| Crystal | Symmetry | Functional | Largest nonlinear optical coefficient d at 1064 nm with all waves polarised in the same direction [pm/V] | Powder SHG coefficient at 1064 nm [pm/V] | Phase-matched figure of merit d_eff²/n³ at 1064 nm [pm²/V²] | Effective nonlinear coefficient d_eff at 1064 nm in the optimum phase-matching direction [pm/V] |
|---|---|---|---|---|---|---|
| Pb2ZrTiO6 | P4mm | at 1064 nm, r2SCAN carried to HSE06's gap by Miller's rule | 12.23 | 10.40 | 0.00 | 0.00 |